- KPtGe [Pnma]: r2SCAN ρ 8.05 g cm⁻³, energy above the lowest-energy combination of other phases 185 meV/atom, cohesive energy 3.78 eV per atom, electronic density of states at the Fermi level N(EF) 0.59 per eV per atom